DFT results

With GGA-PBEsol, we obtain for TaOs2Al (110) [Fm-3m, no. 225] (d_slab = 6.5 Å) a mean distance to the closest neighbouring atom of 2.606 Å, a film thickness (nucleus to nucleus) of 4.700 Å and a closest atom–atom distance of 2.558 Å.
With GGA-PBE, we obtain for WPtPd (100) [Imm2, no. 44] (d_slab = 4.1 Å) a density of states N(E) averaged over approximately E_F ± 0.2 eV of 0.971 states/eV per atom.
Calculations on LaTaO4 (010) [P2/c, no. 13] (d_slab = 11.3 Å) with r²SCAN yield a mean distance to the closest neighbouring atom of 1.980 Å, a film thickness (nucleus to nucleus) of 10.30 Å and a closest atom–atom distance of 1.835 Å.
With GLLB-SC, we obtain for a (110)-oriented film of NaI (about 11 Å thick, with silver in place of the outermost sodium) a computed energy band gap of 3.46 eV.
With GGA-PBEsol, we obtain for the (11-20) surface of TiCu [P-6m2] (6.8 Å film) a workfunction of 3.64 eV.
With HSE06, we obtain for In3P2Sb (010) [Imm2, no. 44] (d_slab = 12.9 Å) an ionization potential (IP) of 4.96 eV.
Calculations on the (11-20) surface of Cd3SeTe2 [P3m1] (4.5 Å film) with LDA yield a mean distance to the closest neighbouring atom of 2.618 Å, a film thickness (nucleus to nucleus) of 2.901 Å and a closest atom–atom distance of 2.531 Å.
Calculations on HfTiGe2Si2 [C2, no. 5] with GGA-PBE (remark: doubtful: it includes the strain energy of another functional's geometry) yield a formation energy per atom of -0.43 eV per atom.
Calculations on FePd (10-10) [P63/mmc, no. 194] (d_slab = 4.6 Å) with GGA-PBEsol yield a magnetic moment of 1.68 μB per atom.
With LDA, we obtain for Li2AgSn [Fm-3m, no. 225] (remark: doubtful) a density of states N(E) averaged over approximately E_F ± 0.4 eV of 0.276 states/eV per atom.
With GGA-PBEsol, we obtain for ScTlSe2 (11-20) [R-3m, no. 166] (d_slab = 3.9 Å) an ionization potential (IP) of 5.58 eV.
Calculations on LuNaSSe (100) [I41md, no. 109] (d_slab = 11.2 Å) with r2SCAN+SOC (remark: doubtful: it includes the strain energy of another functional's geometry) yield a specific surface energy of 0.40 J m-2.